Computed values

Task: estimate the HSE06 on r²SCAN geometries result for a Ga atom (bonded to 4 O; 3.96 Å from the defect) at an O vacancy (charge 0; the missing O was bonded to 2 In and 1 Ga; nearest metals Ga at 1.4 Å, In at 1.7 Å, In at 2.3 Å, Ga at 3.3 Å and Zn at 3.8 Å) in amorphous InGaZnO4 of low density (4.75 g/cm³) (remark: such values missed their lab check; a learned potential made the glass).
Answer: C_Q(⁷¹Ga) 13.0 MHz